Calculated properties

*Mo(CO)6 + *O → *Mo(CO)5 + *CO2 on Mo(111) was studied in harmonic transition-state theory on RPBE//rev-vdW-DF2, where its log10 of the reverse rate constant in s⁻¹ at 300 °C, per site at unit coverages equals -0.6.
Within harmonic transition-state theory on rev-vdW-DF2, NH3(ads) → NH2(ads) + H(ads) on Ru(0001) at a NH precoverage of 5.9 nm⁻² (periodic surface cell of 1.02 square nanometres) (remark: this method missed its lab check on clean surfaces' barriers; the layer rearranges into a lower form than its reference) is found to have a log10 of the reverse rate constant in s⁻¹ at 300 °C, per site at unit coverages of 2.5.